DFT results

Within LAK on r²SCAN geometries, an O atom (bonded to 2 In and 1 Ga at 1.81 to 2.16 Å) in low-density a-InGaZnO4 (ρ = 5.24 g/cm³) (non-defective cell, melt-quench realization 2) (remark: such values missed their lab check; a learned potential made the glass) is found to have a quadrupole coupling C_Q of ¹⁷O of 4.51 MHz.
BiO2Y2 (I4/mmm) (after r2SCAN structural relaxation) was studied in r²SCAN + SOC + Boltzmann transport with a constant mean free path (remark: the same calculation in r2SCAN missed its lab check; may not be converged; so anisotropic that a polycrystal's value can lie far from the mean; numerically unsure, as it hardly conducts in one direction), where its apparent carrier density from the size of the mean Hall coefficient at 295 K equals 0.941 ×10²² cm⁻³.
Within PBE0-D4//rev-vdW-DF2, gaseous NbI5 in the saturated vapor over solid Nb2I10 (1 formula unit per primitive cell of the P-1 molecular crystal) (remark: the same calculation in rev-vdW-DF2 missed its lab check on differences between like compounds; melting and decomposition are ignored; the crystal's vibrations may need more k-points) is found to have a mole fraction (at the temperature where the vapor pressure is 1 Torr) of 1.
the water-solvated [Ce(SO4)(OH)(H2O)6] complex (dodecahedral, doublet, ligand bound by 1 sulfuryl O; ligand, in any protonation state: sulfate) was studied in ωB97M-V/SMD//B3LYP-D4 with no outer waters, where its intrinsic atomic orbital charge on Ce equals 1.38 e, its intrinsic atomic orbital charge on the SO4 ligand equals -1.56 e, its mean intrinsic atomic orbital charge per water ligand equals 0.11 e, its intrinsic atomic orbital charge on the hydroxide ligand equals -0.51 e, its intrinsic atomic orbital charge on the most positive H equals 0.427 e and its spin population on Ce equals 1.01.